With ωB97M-V/SMD//B3LYP-D4, we obtain for the wet-etch step in which aqueous F⁻ breaks the Ge-O bond of the GeO2 cluster model Ge(OH)3-OGe(OH)3 (extra explicit waters: 4, etchant: 1 M, mechanism: associative) (remark: this method missed its lab check) a Gibbs energy barrier at 25 °C (largest rise from the reactants or any minimum reached first) of 60.4 kJ/mol, a log10 of the Eyring rate per bond in s⁻¹ (25 °C, 1 mol/L of etchant) of 2.2 and a log10 of the second-order Eyring rate constant per bond in L mol⁻¹ s⁻¹ (25 °C, dilute limit) of 4.8.

With r2SCAN-D4/SMD//B3LYP-D4, we obtain for In-P bond breaking by HF(aq) in InP modeled as an In(OH)2(H2O)-PH2 cluster (1 further explicit water, etchant at 1 mol/L, an alternative to the lowest path found, a path on which the metal first binds the new group) (remark: this method missed its lab check; the metal has fewer neighbors than in many solids, so may react far more easily than its film; the metal may hold too few waters; ωB97M-V's barriers on metals are below measured ones) a Gibbs energy barrier at 25 °C (largest rise from the reactants or any minimum reached first) of 82.2 kJ/mol.

Calculations on acid hydrolysis of the In–P bond in the InP cluster model In(OH)2(H2O)-PH2 by aqueous H3O⁺ (2 additional explicit water molecules, 1 M etchant, hydrolysis) with ωB97M-V/SMD//B3LYP-D4 (remark: this method missed its lab check; the metal has fewer neighbors than in many solids, so may react far more easily than its film; the metal may hold too few waters; ωB97M-V's barriers on metals are below measured ones) yield a Gibbs energy barrier at 25 °C (largest rise from the reactants or any minimum reached first) of 91.1 kJ/mol and a log10 of the Eyring rate per bond in s⁻¹ (25 °C, 1 mol/L of etchant) of -3.2.

Calculations on the aqueous cleavage of the Si-N bond of Si(NH2)3-NH2 (a cluster model of silicon nitride) by H3PO4 (6 further explicit waters, etchant at 1 mol/L, associative path) with PBE0-D3(BJ)/SMD//B3LYP-D4 (remark: this method missed its lab check; ωB97M-V's Si-N barriers are far below those from measured etch rates) yield a Gibbs energy barrier at 25 °C (largest rise from the reactants or any minimum reached first) of 46.9 kJ/mol and a log10 of the Eyring rate per bond in s⁻¹ (25 °C, 1 mol/L of etchant) of 4.6.

With r2SCAN-D4/SMD//B3LYP-D4, we obtain for the aqueous oxidation of the Ge-Si bond of GeH2-Si on an edge of a ten-atom cage cut from silicon and capped with H, as on a (100) face, with Si elsewhere (a cluster model of SiGe) by peracetic acid (multistep oxidation in 1 M etchant with 3 extra explicit solvent waters) (remark: this method missed its lab check; ωB97M-V's barriers for Ge and SiGe are far above those from measured etch rates) a Gibbs energy barrier at 25 °C (largest rise from the reactants or any minimum reached first) of 91.8 kJ/mol and a log10 of the Eyring rate per bond in s⁻¹ (25 °C, 1 mol/L of etchant) of -3.3.

With LC-ωPBE-D3(BJ)/SMD//B3LYP-D4, we obtain for the aqueous cleavage of the Si-N bond of SiF3-NHSi(NH2)3 (a cluster model of silicon nitride) by water (helped by H3PO4) (3 further explicit waters, etchant at 1 mol/L, an alternative to the lowest path found, associative path) (remark: this method missed its lab check; ωB97M-V's Si-N barriers are far below those from measured etch rates) a Gibbs energy barrier at 25 °C (largest rise from the reactants or any minimum reached first) of 26.2 kJ/mol.

Calculations on the wet-etch step in which aqueous F⁻ breaks the Si-O bond of the SiO2 cluster model SiF3-OSiH3 (associative alternative to the lowest reaction path identified, at 1 M etchant with 4 more explicit waters) with LC-ωPBE-D3(BJ)/SMD//B3LYP-D4 (remark: this method missed its lab check; rough, as a constrained structure stands in for a saddle) yield a Gibbs energy barrier at 25 °C (largest rise from the reactants or any minimum reached first) of 34.9 kJ/mol.

Calculations on the aqueous-phase H3O⁺-promoted hydrolysis of the Si–O linkage in SiH3-OH (extra explicit waters: 3, etchant: 1 M, mechanism: associative) with LC-ωPBE-D3(BJ)/SMD//B3LYP-D4 (remark: this method missed its lab check; probably too high, as the hydronium must stay beside the bond) yield a Gibbs energy barrier at 25 °C (largest rise from the reactants or any minimum reached first) of 49.0 kJ/mol and a log10 of the Eyring rate per bond in s⁻¹ (25 °C, 1 mol/L of etchant) of 4.2.

Calculations on the aqueous oxidation of the Ge-Sn bond of GeH2(OH)-SnH3 (a cluster model of GeSn) by H2O2 (3 further explicit waters, etchant at 1 mol/L, multistep oxidation) with r2SCAN-D4/SMD//B3LYP-D4 (remark: this method missed its lab check) yield a Gibbs energy barrier at 25 °C (largest rise from the reactants or any minimum reached first) of 93.7 kJ/mol and a log10 of the Eyring rate per bond in s⁻¹ (25 °C, 1 mol/L of etchant) of -3.6.

Calculations on the aqueous cleavage of the Ge-Ge bond of Ge(OGeH3)(GeH3)2-GeH3 (a cluster model of germanium under its native oxide) by water (microsolvated by 3 additional waters, in pure water, associative channel) with ωB97M-V/SMD//B3LYP-D4 (remark: this method missed its lab check; ωB97M-V's barriers for Ge and SiGe are far above those from measured etch rates) yield a Gibbs energy barrier at 25 °C (largest rise from the reactants or any minimum reached first) of 142.4 kJ/mol and a log10 of the Eyring rate per bond in s⁻¹ (25 °C, in pure water) of -12.2.

With DLPNO-CCSD(T)/CBS//B3LYP-D4 plus ωB97M-V/SMD solvation, we obtain for Al-P bond breaking by HCl(aq) in AlP modeled as an Al(OH)2(H2O)-PH2 cluster (3 additional explicit water molecules, 1 M preassociated etchant, incoming ligand binds to the metal first) (remark: this method missed its lab check; the metal has fewer neighbors than in many solids, so may react far more easily than its film; the metal may hold too few waters; ωB97M-V's barriers on metals are below measured ones) a Gibbs energy barrier at 25 °C (largest rise from the reactants or any minimum reached first) of 48.0 kJ/mol and a log10 of the Eyring rate per bond in s⁻¹ (25 °C, 1 mol/L of preassociated etchant) of 4.4.

Calculations on Si–O scission in SiO2 by NH2OH(aq) (attacking atom: O, cluster model: SiF3-OSiH3) (associative alternative to the lowest reaction path identified, at 1 M etchant with 3 more explicit waters) with ωB97M-V/C-PCM//B3LYP-D4 (remark: this method missed its lab check) yield a Gibbs energy barrier at 25 °C (largest rise from the reactants or any minimum reached first) of 53.1 kJ/mol.

Calculations on Hf–O bond cleavage by HCl in the hafnium silicate cluster model Hf(OSiH3)2(OH)-OSiH3 in aqueous solution (3 additional explicit water molecules, 1 M preassociated etchant, incoming ligand binds to the metal first) with PBE0-D3(BJ)/SMD//B3LYP-D4 (remark: this method missed its lab check; the metal has fewer neighbors than in many solids, so may react far more easily than its film; the metal may hold too few waters; ωB97M-V's barriers on metals are below measured ones; forms with a further bridge, which can be much lower, were left out) yield a Gibbs energy barrier at 25 °C (largest rise from the reactants or any minimum reached first) of 74.5 kJ/mol and a log10 of the Eyring rate per bond in s⁻¹ (25 °C, 1 mol/L of preassociated etchant) of -0.3.

Calculations on the aqueous cleavage of the In-O bond of In(OH)2(H2O)-OSn(OH)3 (a cluster model of an oxide of In, Ga, Zn or Sn, such as IGZO or ITO) by HF2⁻ (alternative path (not the lowest found) with the incoming ligand adding to the metal first, 3 extra explicit waters, 1 M etchant) with ωB97M-V/SMD//B3LYP-D4 (remark: this method missed its lab check; the metal has fewer neighbors than in many solids, so may react far more easily than its film; the metal may hold too few waters; ωB97M-V's barriers on metals are below measured ones; forms with a further bridge, which can be much lower, were left out) yield a Gibbs energy barrier at 25 °C (largest rise from the reactants or any minimum reached first) of 54.5 kJ/mol.

With ωB97M-V/SMD//B3LYP-D4, we obtain for Ga-As bond breaking by HCl(aq) in GaAs modeled as a Ga(OH)2(H2O)-AsH2 cluster (+3 explicit H2O, [preassociated etchant] = 1 M, direct path, no adduct, not the lowest found) (remark: this method missed its lab check; the metal has fewer neighbors than in many solids, so may react far more easily than its film; the metal may hold too few waters; ωB97M-V's barriers on metals are below measured ones) a Gibbs energy barrier at 25 °C (largest rise from the reactants or any minimum reached first) of 90.6 kJ/mol.

Calculations on Si-O bond breaking by H3PO4(aq) in SiO2 modeled as a Si(OH)2F-OSi(OH)3 cluster (extra explicit waters: 2, etchant: 1 M, mechanism: associative) with PBE0-D3(BJ)/SMD//B3LYP-D4 (remark: this method missed its lab check) yield a Gibbs energy barrier at 25 °C (largest rise from the reactants or any minimum reached first) of 56.3 kJ/mol and a log10 of the Eyring rate per bond in s⁻¹ (25 °C, 1 mol/L of etchant) of 2.9.

Calculations on the wet-etch step in which aqueous F⁻ breaks the Si-O bond of the SiO2 cluster model SiF3-OSi(OH)3 (extra explicit waters: 2, etchant: 1 M, mechanism: associative) with PBE0-D3(BJ)/SMD//B3LYP-D4 (remark: this method missed its lab check) yield a Gibbs energy barrier at 25 °C (largest rise from the reactants or any minimum reached first) of 48.8 kJ/mol and a log10 of the Eyring rate per bond in s⁻¹ (25 °C, 1 mol/L of etchant) of 4.2.

Calculations on Si–Si bond rupture in aqueous medium with OH⁻ as the etching species (silicon represented by the cluster Si(SiH3)3–SiH3) (extra explicit waters: 3, etchant: 1 M, mechanism: associative) with PBE0-D3(BJ)/SMD//B3LYP-D4 (remark: this method missed its lab check) yield a Gibbs energy barrier at 25 °C (largest rise from the reactants or any minimum reached first) of 63.3 kJ/mol and a log10 of the Eyring rate per bond in s⁻¹ (25 °C, 1 mol/L of etchant) of 1.7.

Calculations on the SiH-Si bond at a vertex of a ten-atom silicon cage with H caps, as on Si(111), under aqueous H2O2/HF oxidation (3 more explicit waters, c(etchant) = 1 mol/L, etchant preassembled, oxidation in one step) with LC-ωPBE-D3(BJ)/SMD//B3LYP-D4 (remark: this method missed its lab check) yield a Gibbs energy barrier at 25 °C (largest rise from the reactants or any minimum reached first) of 156.7 kJ/mol and a log10 of the Eyring rate per bond in s⁻¹ (25 °C, 1 mol/L of preassociated etchant) of -14.7.

With LC-ωPBE-D3(BJ)/SMD//B3LYP-D4, we obtain for Si-Si bond oxidation by peracetic acid in water (Si cluster model Si(OH)3-Si(SiH3)3) (multistep oxidation in 1 M etchant with 3 extra explicit solvent waters) (remark: this method missed its lab check) a Gibbs energy barrier at 25 °C (largest rise from the reactants or any minimum reached first) of 84.3 kJ/mol and a log10 of the Eyring rate per bond in s⁻¹ (25 °C, 1 mol/L of etchant) of -2.0.

Calculations on aqueous Si–H hydrolysis on silicon with NH3 as promoter (cluster model: Si(SiH3)(OH)2-H) (associative alternative to the lowest reaction path identified, at 1 M etchant with 3 more explicit waters) with ωB97M-V/C-PCM//B3LYP-D4 (remark: this method missed its lab check) yield a Gibbs energy barrier at 25 °C (largest rise from the reactants or any minimum reached first) of 73.8 kJ/mol.

With r2SCAN-D4/SMD//B3LYP-D4, we obtain for the aqueous oxidation of the Si-Ge bond of SiF3-Ge(SiH3)3 (a cluster model of SiGe) by HO2⁻ (3 further explicit waters, etchant at 1 mol/L, an alternative to the lowest path found, multistep oxidation) (remark: this method missed its lab check; ωB97M-V's barriers for Ge and SiGe are far above those from measured etch rates) a Gibbs energy barrier at 25 °C (largest rise from the reactants or any minimum reached first) of 18.1 kJ/mol.

Calculations on the aqueous cleavage of the Si-C bond of Si(OH)-CH2 at a corner of the cage Si4(CH2)6, whose other corners bear H (a cluster model of SiC) by water (3 explicit H2O added, in neat water, dissociative) with ωB97M-V/C-PCM//B3LYP-D4 (remark: this method missed its lab check) yield a Gibbs energy barrier at 25 °C (largest rise from the reactants or any minimum reached first) of 216.6 kJ/mol and a log10 of the Eyring rate per bond in s⁻¹ (25 °C, in pure water) of -25.2.

Calculations on the aqueous cleavage of the Si-N bond of Si(OH)2-NH in the ring Si(OH)2NH(SiH2NH) (a cluster model of silicon nitride) by HF (3 further explicit waters, etchant at 1 mol/L, direct path with no adduct) with r2SCAN-D4/SMD//B3LYP-D4 (remark: this method missed its lab check; ωB97M-V's Si-N barriers are far below those from measured etch rates) yield a Gibbs energy barrier at 25 °C (largest rise from the reactants or any minimum reached first) of 18.7 kJ/mol and a log10 of the Eyring rate per bond in s⁻¹ (25 °C, 1 mol/L of etchant) of 9.5.